Computed values

r²SCAN+rVV10 run on strontium lead tin bromide SrPb2SnBr8 in P2/m finished: energy of formation = -1.29 eV/atom
r2SCAN meta-GGA run on ordered Cs0.5Na0.5ZnP in P-3m1 finished: energy of formation = -0.54 eV/atom
r²SCAN+rVV10 run on cerium plutonium arsenide CePuAs2 in P4/mmm finished: energy of formation = -1.54 eV/atom
r2SCAN meta-GGA run on ZrTi2Co intermetallic in Cmcm finished: energy of formation = -0.16 eV/atom
r2SCAN meta-GGA run on cesium potassium silver fluoride CsK4Ag3F12 in Im-3 finished: energy of formation = -2.15 eV/atom
r2SCAN meta-GGA run on Gd2LuSbO7 in Imma finished: energy of formation = -3.16 eV/atom
r2SCAN meta-GGA run on Sr2Ni2In3 in C2/m finished: energy of formation = -0.33 eV/atom
r²SCAN+U run on thallium nickel protactinium oxide Tl3Ni2PaO6 in C2/m finished: energy of formation = -1.70 eV/atom
r2SCAN meta-GGA run on Ca2LaNi8Pt intermetallic in R-3m finished: energy of formation = -0.32 eV/atom
r2SCAN meta-GGA run on CaAu2Zn9 intermetallic in I41/amd finished: energy of formation = -0.28 eV/atom
r²SCAN+rVV10 run on strontium calcium yttrium telluride Sr2CaYTe4 in P2/m finished: energy of formation = -1.87 eV/atom
r²SCAN+rVV10 run on C10H18CuN4O14P4 in P-1 finished: energy of formation = -0.84 eV/atom
r²SCAN+rVV10 run on NbW2Se4S2 in R3m finished: energy of formation = -0.82 eV/atom
r²SCAN+rVV10 run on ordered Cs1.5Rb0.5AuP in Pm finished: energy of formation = -0.58 eV/atom
r2SCAN meta-GGA run on Ba3(UO2)2(As2O7)(AsO4)2 in C2/c finished: energy of formation = -2.45 eV/atom
r2SCAN meta-GGA run on CdSiO3 in C2/c finished: energy of formation = -2.34 eV/atom; vs lab value: CdSiO3 (phase not stated): formation enthalpy -1189 kJ/mol, or -2.465 eV/atom (298 K)